Relaxed structures from a DFT study of Mo on Si's site in SiC (P63mc); 4H polytype, quasi-cubic (k) Si site

They can include metastable forms, forms that only their symmetry keeps from distorting, and reference structures, such as a clean host or a free molecule. Many lattices were held, and may come from another functional.

A supercell with the defect (36 C, 1 Mo and 35 Si atoms, charge +1, net moment 1 μB), relaxed in r2SCAN:
72
Lattice="9.228 0 0 4.614 7.9917 0 0 0 10.0714" pbc="T T T"
Si 4.613 2.667 0.005
Si 7.683 2.702 0.014
Si 10.773 2.705 0.014
Si 6.183 5.303 0.014
Si 9.227 5.333 0.003
Si 12.269 5.302 0.016
Si 7.718 7.986 0.011
Si 10.74 7.986 0.01
C 3.079 0.001 1.889
C 6.152 0.001 1.889
C 1.537 2.663 1.893
C 4.614 2.664 1.887
C 7.691 2.662 1.892
C 6.157 5.323 1.893
C 9.228 5.328 1.887
C 12.299 5.323 1.895
C 4.619 7.967 1.953
Si 3.079 1.777 2.523
Si 6.149 1.778 2.522
Si 9.228 1.79 2.531
Si 4.614 4.436 2.524
Si 7.695 4.439 2.527
Si 10.761 4.44 2.528
Si 6.179 7.088 2.542
Si 9.229 7.101 2.522
Si 12.281 7.09 2.54
C 3.077 1.775 4.412
C 6.152 1.775 4.411
C 9.229 1.773 4.419
C 4.614 4.439 4.414
C 7.693 4.44 4.412
C 10.764 4.439 4.414
C 6.159 7.098 4.428
C 9.229 7.101 4.407
C 12.3 7.099 4.426
Si 6.145 -0.001 5.03
Si 1.542 2.667 5.03
Si 4.614 2.663 5.036
Si 7.687 2.667 5.029
Si 3.074 5.321 5.035
Si 6.155 5.321 5.035
Si 9.228 5.328 5.037
Si 4.615 7.987 5.036
Si 7.698 7.991 5.031
C 4.614 2.665 6.926
C 7.689 2.674 6.912
C 10.767 2.673 6.915
C 6.157 5.325 6.923
C 9.228 5.329 6.923
C 12.299 5.325 6.922
C 7.699 7.989 6.914
C 10.757 7.989 6.913
C 0 0.001 6.95
Si 1.565 0.904 7.514
Si 4.614 0.89 7.548
Si 7.662 0.904 7.51
Si 9.228 3.555 7.548
Si 4.614 6.191 7.523
Si 7.692 6.217 7.549
Si 10.763 6.217 7.549
Si 3.076 3.552 7.552
Si 6.152 3.551 7.551
C 4.614 0.893 9.445
C 1.628 0.963 9.402
C 7.601 0.958 9.395
C 3.077 3.552 9.447
C 6.15 3.552 9.446
C 9.227 3.56 9.446
C 4.609 6.094 9.429
C 7.688 6.221 9.445
C 10.764 6.221 9.445
Mo 4.616 7.984 10.011

A supercell with the defect (128 C, 1 Mo and 127 Si atoms, charge +1, net moment 1 μB), relaxed in r2SCAN:
256
Lattice="12.304 0 0 6.152 10.6556 0 0 0 20.1428" pbc="T T T"
Si 4.619 2.666 0.004
Si 7.684 2.663 0.002
Si 10.751 2.696 0.008
Si 13.857 2.715 0.015
Si 6.149 5.322 0.001
Si 9.228 5.328 0.004
Si 12.3 5.332 0.003
Si 15.375 5.33 0.005
Si 7.71 7.963 0.008
Si 10.768 7.985 0.003
Si 13.829 7.984 0.003
Si 16.881 7.955 0.01
Si 9.282 10.641 0.015
Si 12.304 10.649 0.006
Si 15.328 10.639 0.011
C 0.023 0.016 1.946
C 9.227 0 1.891
C 4.615 2.665 1.889
C 7.69 2.664 1.887
C 10.763 2.667 1.888
C 13.846 2.674 1.894
C 3.077 5.331 1.89
C 6.152 5.328 1.887
C 9.227 5.328 1.888
C 12.304 5.328 1.889
C 4.614 7.991 1.89
C 7.691 7.989 1.887
C 10.766 7.991 1.889
C 13.841 7.991 1.89
C 9.239 10.654 1.895
C 12.307 10.654 1.891
Si 3.083 1.78 2.527
Si 6.154 1.777 2.524
Si 9.225 1.779 2.525
Si 12.306 1.811 2.542
Si 4.615 4.442 2.523
Si 7.69 4.44 2.522
Si 10.765 4.448 2.526
Si 13.845 4.451 2.53
Si 6.153 7.1 2.524
Si 9.234 7.1 2.526
Si 12.305 7.104 2.525
Si 15.377 7.104 2.528
Si 7.719 9.753 2.541
Si 10.777 9.765 2.53
Si 13.84 9.765 2.529
Si 16.904 9.76 2.529
C 3.079 1.779 4.416
C 6.156 1.778 4.414
C 9.232 1.779 4.413
C 12.309 1.787 4.425
C 4.617 4.443 4.414
C 7.693 4.442 4.413
C 10.769 4.444 4.415
C 13.846 4.446 4.417
C 6.156 7.107 4.413
C 9.232 7.106 4.415
C 12.307 7.106 4.415
C 15.384 7.108 4.416
C 7.701 9.768 4.424
C 10.772 9.769 4.418
C 13.846 9.77 4.416
C 16.924 9.772 4.414
Si 0.006 0.005 5.041
Si 3.085 0.003 5.046
Si 6.156 0.003 5.043
Si 9.229 0.004 5.042
Si 1.545 2.671 5.046
Si 4.618 2.667 5.041
Si 7.691 2.666 5.04
Si 10.766 2.67 5.046
Si 3.08 5.331 5.043
Si 6.154 5.329 5.04
Si 9.229 5.329 5.041
Si 12.306 5.331 5.043
Si 4.618 7.991 5.042
Si 7.694 7.989 5.045
Si 10.769 7.993 5.043
Si 13.844 7.993 5.043
C 0.002 0.002 6.924
C 3.079 0.002 6.928
C 6.154 0.001 6.926
C 9.231 0.001 6.925
C 1.541 2.666 6.928
C 4.616 2.665 6.925
C 7.692 2.665 6.925
C 10.767 2.666 6.927
C 3.078 5.329 6.926
C 6.154 5.329 6.924
C 9.229 5.329 6.925
C 12.305 5.329 6.926
C 4.616 7.994 6.925
C 7.692 7.992 6.927
C 10.767 7.992 6.926
C 13.843 7.993 6.926
Si 1.54 0.889 7.558
Si 4.616 0.889 7.558
Si 7.691 0.889 7.557
Si 10.767 0.889 7.557
Si 3.078 3.553 7.558
Si 6.153 3.552 7.556
Si 9.228 3.552 7.558
Si 12.305 3.553 7.558
Si 4.615 6.216 7.557
Si 7.69 6.215 7.557
Si 10.766 6.216 7.557
Si 13.843 6.216 7.557
Si 6.153 8.88 7.557
Si 9.229 8.88 7.558
Si 12.304 8.88 7.557
Si 15.38 8.88 7.556
C 1.537 0.887 9.449
C 4.613 0.887 9.45
C 7.689 0.887 9.449
C 10.765 0.887 9.449
C 3.075 3.551 9.45
C 6.151 3.551 9.448
C 9.226 3.55 9.449
C 12.303 3.551 9.449
C 4.613 6.215 9.449
C 7.688 6.214 9.449
C 10.764 6.214 9.448
C 13.841 6.214 9.448
C 6.151 8.879 9.449
C 9.226 8.878 9.449
C 12.302 8.878 9.448
C 15.379 8.878 9.448
Si 0 0 10.071
Si 3.076 -0.001 10.071
Si 6.151 0 10.071
Si 9.228 -0.001 10.071
Si 1.538 2.664 10.071
Si 4.614 2.664 10.071
Si 7.689 2.663 10.071
Si 10.765 2.663 10.071
Si 3.076 5.327 10.07
Si 6.151 5.327 10.071
Si 9.227 5.327 10.07
Si 12.303 5.328 10.07
Si 4.613 7.992 10.071
Si 7.689 7.991 10.071
Si 10.766 7.991 10.07
Si 13.841 7.991 10.07
C 0 0 11.959
C 3.075 0 11.96
C 6.151 0 11.958
C 9.228 -0.001 11.959
C 1.537 2.663 11.96
C 4.614 2.664 11.959
C 7.689 2.664 11.958
C 10.766 2.663 11.959
C 3.076 5.327 11.958
C 6.151 5.327 11.958
C 9.227 5.327 11.957
C 12.304 5.328 11.958
C 4.613 7.992 11.959
C 7.689 7.992 11.959
C 10.766 7.991 11.958
C 13.841 7.991 11.957
Si 3.077 1.777 12.586
Si 6.152 1.776 12.587
Si 9.227 1.777 12.585
Si 12.304 1.776 12.586
Si 4.614 4.44 12.587
Si 7.69 4.44 12.586
Si 10.766 4.441 12.584
Si 13.842 4.441 12.585
Si 6.152 7.103 12.585
Si 9.229 7.103 12.584
Si 12.304 7.104 12.585
Si 15.379 7.103 12.584
Si 7.69 9.768 12.586
Si 10.767 9.767 12.585
Si 13.841 9.767 12.584
Si 16.919 9.768 12.586
C 3.077 1.777 14.483
C 6.153 1.777 14.483
C 9.228 1.777 14.48
C 12.305 1.777 14.485
C 4.614 4.441 14.483
C 7.691 4.441 14.482
C 10.767 4.443 14.478
C 13.842 4.442 14.481
C 6.153 7.104 14.48
C 9.231 7.104 14.478
C 12.304 7.104 14.481
C 15.378 7.103 14.478
C 7.691 9.769 14.485
C 10.767 9.767 14.481
C 13.84 9.766 14.478
C 16.919 9.769 14.485
Si 0.001 0.001 15.101
Si 3.08 0 15.096
Si 6.152 -0.001 15.1
Si 1.54 2.667 15.096
Si 4.615 2.665 15.103
Si 7.689 2.664 15.102
Si 10.764 2.669 15.093
Si 3.075 5.328 15.1
Si 6.152 5.327 15.102
Si 9.228 5.328 15.1
Si 12.303 5.329 15.101
Si 7.694 7.987 15.092
Si 10.767 7.991 15.101
Si 13.84 7.991 15.1
Si 16.913 7.987 15.092
Si 15.374 10.654 15.093
C -0.001 0 17.023
C 4.613 2.663 16.995
C 7.688 2.663 16.994
C 10.763 2.673 16.982
C 13.842 2.67 16.991
C 6.15 5.327 16.993
C 9.227 5.327 16.991
C 12.302 5.327 16.992
C 15.376 5.327 16.99
C 7.696 7.985 16.982
C 10.765 7.99 16.992
C 13.838 7.989 16.991
C 16.907 7.983 16.981
C 15.367 10.65 16.982
C 9.234 10.652 16.991
C 12.302 10.652 16.99
Si 1.561 0.901 17.593
Si 4.619 0.887 17.622
Si 7.681 0.886 17.619
Si 10.733 0.902 17.582
Si 3.079 3.556 17.622
Si 6.15 3.551 17.623
Si 9.222 3.554 17.618
Si 12.301 3.554 17.617
Si 4.608 6.208 17.619
Si 7.689 6.209 17.618
Si 10.763 6.214 17.621
Si 13.839 6.214 17.621
Si 6.148 8.844 17.581
Si 9.229 8.875 17.617
Si 12.301 8.877 17.621
Si 15.372 8.875 17.617
C 4.632 0.889 19.518
C 7.669 0.887 19.515
C 10.649 0.92 19.47
C 1.656 0.952 19.503
C 12.299 3.548 19.516
C 3.086 3.565 19.518
C 6.151 3.551 19.518
C 9.218 3.556 19.516
C 4.604 6.198 19.515
C 7.689 6.205 19.515
C 10.762 6.212 19.518
C 13.836 6.21 19.518
C 6.125 8.765 19.467
C 9.224 8.875 19.516
C 12.298 8.876 19.518
C 15.367 8.871 19.516
Mo 0.011 0.009 20.076

A supercell with the defect (36 C, 1 Mo and 35 Si atoms, charge +1, net moment 1 μB), relaxed in HSE06 with r2SCAN's correction to the forces for the k-mesh:
72
Lattice="9.2062 0 0 4.6031 7.9728 0 0 0 10.0483" pbc="T T T"
Si 4.6 2.66 0.005
Si 7.662 2.694 0.013
Si 10.744 2.699 0.015
Si 6.166 5.289 0.014
Si 9.201 5.319 0.002
Si 12.235 5.288 0.016
Si 7.696 7.965 0.012
Si 10.711 7.965 0.01
C 3.072 0.001 1.885
C 6.138 0.001 1.884
C 1.534 2.657 1.889
C 4.604 2.658 1.883
C 7.674 2.655 1.888
C 6.143 5.31 1.889
C 9.206 5.315 1.883
C 12.27 5.31 1.891
C 4.609 7.946 1.94
Si 3.075 1.776 2.517
Si 6.138 1.775 2.516
Si 9.21 1.786 2.524
Si 4.606 4.428 2.518
Si 7.68 4.43 2.521
Si 10.738 4.431 2.523
Si 6.168 7.074 2.536
Si 9.211 7.086 2.516
Si 12.255 7.076 2.533
C 3.076 1.777 4.401
C 6.143 1.777 4.401
C 9.213 1.773 4.408
C 4.61 4.435 4.404
C 7.681 4.435 4.402
C 10.744 4.435 4.404
C 6.15 7.088 4.417
C 9.213 7.09 4.397
C 12.278 7.089 4.415
Si 3.08 0.002 5.019
Si 6.134 0.002 5.018
Si 1.541 2.663 5.018
Si 4.606 2.661 5.024
Si 7.672 2.664 5.016
Si 3.069 5.313 5.023
Si 6.143 5.312 5.023
Si 9.209 5.319 5.025
Si 4.607 7.971 5.023
C 0.001 0.001 6.933
C 4.604 2.659 6.91
C 7.672 2.668 6.896
C 10.742 2.667 6.899
C 6.143 5.313 6.907
C 9.206 5.317 6.907
C 12.27 5.313 6.907
C 7.681 7.97 6.899
C 10.731 7.97 6.896
Si 1.559 0.899 7.496
Si 4.601 0.886 7.531
Si 7.642 0.899 7.491
Si 3.067 3.541 7.535
Si 6.135 3.541 7.534
Si 9.204 3.545 7.531
Si 4.601 6.175 7.505
Si 7.672 6.2 7.532
Si 10.735 6.2 7.532
C 4.597 0.887 9.423
C 7.583 0.947 9.373
C 1.612 0.954 9.383
C 3.064 3.54 9.425
C 6.13 3.539 9.424
C 9.199 3.547 9.424
C 4.591 6.081 9.41
C 7.664 6.203 9.423
C 10.731 6.202 9.424
Mo 4.603 7.963 9.984

A supercell with the defect (36 C, 1 Mo and 35 Si atoms, charge +1, net moment 1 μB), relaxed in PBEsol with r2SCAN's correction to the forces for the k-mesh:
72
Lattice="9.2371 0 0 4.6185 7.9995 0 0 0 10.0796" pbc="T T T"
Si 4.615 2.668 0.005
Si 7.69 2.704 0.015
Si 10.778 2.705 0.015
Si 6.188 5.308 0.016
Si 9.233 5.338 0.003
Si 12.277 5.307 0.018
Si 7.72 7.991 0.012
Si 10.749 7.991 0.011
C 3.082 0.001 1.891
C 6.158 0.001 1.891
C 1.539 2.665 1.895
C 4.619 2.667 1.889
C 7.699 2.665 1.895
C 6.163 5.327 1.896
C 9.237 5.333 1.889
C 12.311 5.327 1.897
C 4.621 7.973 1.937
Si 3.085 1.781 2.524
Si 6.158 1.781 2.524
Si 9.24 1.792 2.529
Si 4.621 4.443 2.526
Si 7.706 4.446 2.53
Si 10.774 4.445 2.531
Si 6.187 7.097 2.54
Si 9.241 7.11 2.524
Si 12.294 7.098 2.539
C 3.087 1.783 4.415
C 6.164 1.784 4.415
C 9.244 1.78 4.42
C 4.625 4.45 4.418
C 7.707 4.451 4.417
C 10.78 4.45 4.418
C 6.169 7.113 4.428
C 9.244 7.114 4.411
C 12.319 7.113 4.428
Si 3.089 0.004 5.034
Si 6.154 0.004 5.034
Si 1.546 2.672 5.033
Si 4.622 2.67 5.04
Si 7.698 2.673 5.032
Si 3.08 5.331 5.039
Si 6.164 5.331 5.039
Si 9.24 5.337 5.041
Si 4.622 7.998 5.039
C 4.619 2.668 6.932
C 7.698 2.676 6.918
C 10.778 2.676 6.921
C 6.164 5.331 6.929
C 9.238 5.334 6.929
C 12.312 5.331 6.929
C 7.707 7.996 6.92
C 10.768 7.996 6.919
C 0 0 6.954
Si 1.563 0.901 7.52
Si 7.67 0.902 7.517
Si 4.616 6.197 7.53
Si 4.617 0.889 7.555
Si 3.078 3.553 7.558
Si 6.156 3.553 7.557
Si 9.235 3.557 7.555
Si 7.698 6.221 7.555
Si 10.772 6.221 7.555
C 1.616 0.954 9.41
C 7.609 0.952 9.407
C 4.609 6.102 9.44
C 4.613 0.889 9.452
C 3.074 3.551 9.455
C 6.15 3.551 9.453
C 9.231 3.56 9.453
C 7.691 6.223 9.452
C 10.769 6.223 9.453
Mo 4.615 7.99 10.014
